Computed values

When GaNiPdHf in F-43m, cubic is calculated with LDA, the near-Fermi-level density of states (DOS, window half-width ≈ 0.2 eV) is 0.625 states/eV per atom and the average Fermi velocity is 3.960 10⁵ m/s. We ran HSE on NiCoNb in Cmcm, orthorhombic and found that its near-Fermi-level density of states (DOS, window half-width ≈ 0.2 eV) is 0.426 states/eV per atom, its VRH shear modulus G is 89.90 GPa, its aggregate Young's modulus Y (VRH) is 239.6 GPa, its polycrystalline Poisson's ratio ν (Hill average) is 0.333, its longitudinal sound velocity vl (polycrystalline) is 6.234 km/s and its vt (polycrystal) is 3.123 km/s. We ran GGA-PBEsol on Hf2Nb2B3 in C2/m (on the lattice of Hf2Nb2C3) and found that its near-Fermi-level density of states (DOS, window half-width ≈ 0.2 eV) is 0.493 states/eV per atom. We ran HSE on Al₂Ni₃PdTa₂ in P3m1, trigonal (remark: doubtful: the average over energy may be far from the value at the Fermi level itself, and can even change the other way) and found that its near-Fermi-level density of states (DOS, window half-width ≈ 0.2 eV) is 0.342 states/eV per atom. When Ni₂Ru₃Y in P6/mmm, hexagonal is calculated with v2-sregTM, the near-Fermi-level density of states (DOS, window half-width ≈ 0.2 eV) is 1.066 states/eV per atom. Experimentally, GaFe3 (Fm-3m) has an ordered moment of 1.5 μB (for Fe, 298 K, site A). We ran WC on D019 GaFe₃ (120° magnetically ordered state) and found that its near-Fermi-level density of states (DOS, window half-width ≈ 0.2 eV) is 1.404 states/eV per atom, its largest local magnetic moment (spin contribution) is 1.828 μB and its ΔE vs. the FM-start solution is 230.8 meV per Fe atom. When Ga₂Ru₃B₂ in Cmmm, orthorhombic (ε = +3.6% along [001], all other strain components zero) is calculated with GGA-PBEsol, the near-Fermi-level density of states (DOS, window half-width ≈ 0.2 eV) is 0.544 states/eV per atom, the strain energy Es is 16.25 meV/atom and the tension-positive uniaxial stress is 11.01 GPa. When Fe6Co2PtNi in P4mm is calculated with rVV10, the near-Fermi-level density of states (DOS, window half-width ≈ 0.2 eV) is 0.890 states/eV per atom, the DOS spin polarization near EF is -38.91 % and the largest local magnetic moment (spin contribution) is 2.789 μB. We ran r²SCAN on Co₄MnV₅ in P4/mmm, tetragonal (remark: doubtful) and found that its near-Fermi-level density of states (DOS, window half-width ≈ 0.2 eV) is 0.563 states/eV per atom, its DOS spin polarization near EF is 65.70 % and its largest local magnetic moment (spin contribution) is 1.523 μB. We ran rSCAN on a sheet of FeCoPI (+2% biaxial strain in its plane) and found that its near-Fermi-level density of states (DOS, window half-width ≈ 0.2 eV) is 0.654 states/eV per atom. We ran GGA-PBEsol on Ni₂Ir₄Ti₂B in I4/mmm, tetragonal and found that its near-Fermi-level density of states (DOS, window half-width ≈ 0.2 eV) is 0.626 states/eV per atom, its VRH shear modulus G is 108.0 GPa, its aggregate Young's modulus Y (VRH) is 286.6 GPa, its elastic stiffness constant C11 is 487.9 GPa, its elastic stiffness constant C12 is 184.9 GPa and its elastic stiffness constant C13 is 190.6 GPa. We ran HISS on W₂ZrHfC₄ in P2/m, monoclinic and found that its near-Fermi-level density of states (DOS, window half-width ≈ 0.2 eV) is 0.206 states/eV per atom. We ran GGA-PBEsol on InAgTe₂ in P3m1, trigonal (ε_biax = +1.6% in the (0001) plane, all other strains zero) and found that its near-Fermi-level density of states (DOS, window half-width ≈ 0.2 eV) is 0.178 states/eV per atom, its average Fermi velocity is 2.859 10⁵ m/s, its strain energy Es is 5.179 meV/atom and its average in-plane stress (tensile positive) is 1.504 GPa. When PtSnNbS₆ in P3m1, trigonal is calculated with TASK, the near-Fermi-level density of states (DOS, window half-width ≈ 0.2 eV) is 0.247 states/eV per atom. When Au2InBi2 in P63/mmc (at 2 GPa) is calculated with r²SCAN, the near-Fermi-level density of states (DOS, window half-width ≈ 0.2 eV) is 0.334 states/eV per atom. When Pt₂SnSSe₅ in P3m1, trigonal (biaxially strained by +2% in the (0001) plane) is calculated with LDA+SOC, the near-Fermi-level density of states (DOS, window half-width ≈ 0.2 eV) is 0.168 states/eV per atom. When PdCaSi₂Ge in I4mm, tetragonal (using the CaPdGa₂Ge cell parameters) is calculated with GAM, the near-Fermi-level density of states (DOS, window half-width ≈ 0.2 eV) is 0.291 states/eV per atom. When YMg₄La₃ in P4/mmm, tetragonal (using the Sr₃Mg₄Y cell parameters) is calculated with GGA-PBEsol, the near-Fermi-level density of states (DOS, window half-width ≈ 0.2 eV) is 1.232 states/eV per atom, the VRH shear modulus G is 16.91 GPa, the aggregate Young's modulus Y (VRH) is 41.02 GPa, the elastic stiffness constant C11 is 33.31 GPa, the elastic stiffness constant C12 is 19.98 GPa and the elastic stiffness constant C13 is 18.93 GPa. We ran rev-vdW-DF2 on Tl₂Ni₃Se₂ in R-3m, rhombohedral and found that its near-Fermi-level density of states (DOS, window half-width ≈ 0.2 eV) is 0.756 states/eV per atom. We ran HSE on SnGd in Pm-3m, cubic and found that its near-Fermi-level density of states (DOS, window half-width ≈ 0.2 eV) is 0.984 states/eV per atom, its DOS spin polarization near EF is 56.16 % and its largest local magnetic moment (spin contribution) is 7.371 μB. We ran rev-vdW-DF2 on Zr6MoCu in Pmmm and found that its near-Fermi-level density of states (DOS, window half-width ≈ 0.2 eV) is 1.105 states/eV per atom. We ran GGA-PBEsol on SnAu₂Sb in P4/mmm, tetragonal and found that its near-Fermi-level density of states (DOS, window half-width ≈ 0.2 eV) is 0.436 states/eV per atom and its average Fermi velocity is 11.56 10⁵ m/s. When AgF₂ in Immm, orthorhombic (biaxially strained by +3% in the (010) plane) is calculated with vdW-DF-cx, the near-Fermi-level density of states (DOS, window half-width ≈ 0.2 eV) is 0.930 states/eV per atom, the average Fermi velocity is 1.553 10⁵ m/s and the average in-plane stress (tensile positive) is 2.985 GPa. We ran BEEF-vdW on SnIn₂Pd₃Cu₃Sb in Pm, monoclinic (ε_biax = +1.5% in the (001) plane, all other strains zero) and found that its near-Fermi-level density of states (DOS, window half-width ≈ 0.2 eV) is 0.301 states/eV per atom.